InGaZnO<sub>4</sub> (amorphous, quench rate = 270 K/ps), O atom (bonded to 1 In, 1 Ga and 2 Zn at 1.92 to 2.26 Å), no defects, quench #3 by LAK on r2SCAN geometries (remark: such values missed their lab check; a learned potential made the glass) → ¹⁷O NMR quadrupolar coupling parameter C_Q -0.97 MHz